Calculated properties

When the reaction O-SiMe3* + Hf(NEtMe)4 → O-Hf(NEtMe)3* + SiMe3(NEtMe) (inhibitor's displacement; following O-H* + SiMe3(NMe2) → O-SiMe3* + HNMe2; the grafted Si is bonded to one O of the surface) on alpha-cristobalite SiO2 (101) surface, single silanol coverage 4.9 /nm² (surface supercell of 1.63 nm²) is calculated with r²SCAN+rVV10 (remark: not checked against measurements; a higher saddle may lie on the way), the surface reaction barrier from the adsorbed reactant, E_act is 2.32 eV and the TS energy vs. separated reactants is 1.17 eV.